DFT results

eta-Hf3N2 (R-3m) by r2SCAN → lattice constant a 3.209 Å, lattice constant c 23.31 Å, density 13.50 g/cm³, mean distance to the nearest neighbour 2.268 Å, shortest distance between two atoms 2.248 Å [experimental value: a = 3.206, c = 23.26 Å (ε, X-ray powder diffraction)]
face-centered cubic Co by PBE → lattice constant a 3.514 Å [experimental value: a = 3.55 Å (fcc (β), 293 K)]
AgAlSe2 (I212121), Hg substituting for Ag, under -1.5% of biaxial strain in the (100) plane, 1 in 8 by PBE → lattice constant a 5.938 Å, lattice constant b 6.230 Å, lattice constant c 10.96 Å, mean distance from the doped site to its 4 nearest neighbours 2.819 Å, change in volume per atom 1.411 %
orthorhombic Ag5CuSn2 (Pmm2), Ge_Sn (site 1 of 2), 25% Ge by PBEsol → lattice constant a 4.663 Å, lattice constant b 5.793 Å, lattice constant c 5.083 Å, mean distance from the doped site to its 12 nearest neighbours 2.878 Å, change in volume per atom -1.867 %
In2AlGaSb4 (I-42m), Zn substituting for Ga, 1 in 4 by PBEsol → lattice constant a 6.300 Å, lattice constant c 12.71 Å, mean distance from the doped site to its 4 nearest neighbours 2.623 Å, change in volume per atom -0.421 %
monoclinic ordered W0.5Mo0.5SSe (Pm), vanadium-on-Mo substitution (site 2 of 2), 1 in 4 by PBE+D3(BJ) → lattice constant a 5.565 Å, lattice constant b 3.218 Å, lattice constant c 12.32 Å, mean distance from the doped site to its 6 nearest neighbours 2.414 Å, change in volume per atom -1.037 %
trigonal ordered Ga0.5Al0.5P0.25As0.75 (P3m1), Te_As (next to 3 Al and 1 Ga), 8.33% Te by PBE → lattice constant a 4.043 Å, lattice constant c 13.26 Å, mean distance from the doped site to its 4 nearest neighbours 2.719 Å, change in volume per atom 2.399 %
monoclinic CdBiS2Br (C2/m), As_S (4-fold site), 1 in 12 by PBE → lattice constant a 13.31 Å, lattice constant b 4.073 Å, lattice constant c 9.743 Å, mean distance from the doped site to its 4 nearest neighbours 2.758 Å, change in volume per atom 1.163 %
rhombohedral AlCu (R-3m), Pt_Cu, 1 in 16 by PBEsol → lattice constant a 2.755 Å, lattice constant c 12.23 Å, mean distance from the doped site to its 12 nearest neighbours 2.694 Å, change in volume per atom 0.456 %
α-cristobalite SiO2 (P41212) by PBEsol → lattice constant a 5.046 Å, lattice constant c 7.036 Å [experimental value: a = 4.97, c = 6.94 Å (low-cristobalite)]
orthorhombic SnSi2Ge3 (Imm2) by r2SCAN → lattice constant a 4.047 Å, lattice constant b 12.14 Å, lattice constant c 5.737 Å, density 4.629 g/cm³, mean distance to the nearest neighbour 2.432 Å, shortest distance between two atoms other than H 2.397 Å
InN (F-43m) by PBEsol → lattice constant a 4.989 Å, density 6.891 g/cm³, mean distance to the nearest neighbour 2.160 Å, mean distance from In to its 4 nearest neighbours 2.160 Å [experimental value: a = 4.97 Å (zincblende), density = 6.97 g/cm³ (cubic, X-ray)]
orthorhombic NiCuO4 (Imma) by PBEsol → lattice constant a 5.510 Å, lattice constant b 5.716 Å, lattice constant c 8.084 Å
orthorhombic ordered CuGa0.5Al0.5O2 (Pnnm) by PBEsol → lattice constant a 5.054 Å, lattice constant b 11.36 Å, lattice constant c 2.910 Å, density 5.723 g/cm³, mean distance to the nearest neighbour 1.874 Å, shortest distance between two atoms 1.849 Å
monoclinic ordered Sn1.5Ge0.5SiN4 (Pm) by PBEsol → lattice constant a 8.248 Å, lattice constant b 3.179 Å, lattice constant c 8.304 Å, β of the conventional cell 118.7 °
rock-salt ZrN, C_N, 1 in 16 by r2SCAN → lattice constant a 4.594 Å, mean distance from the doped site to its 6 nearest neighbours 2.280 Å, change in volume per atom 0.514 %